Within r²SCAN, CoSbS<sub>2</sub> (space group R-3m, No. 166) is found to have an absorption of a small sphere in water (400 to 700 nm) of 15 μm²/μm³ and an absorption of a small sphere in water (700 to 1350 nm) of 5.9 μm²/μm³.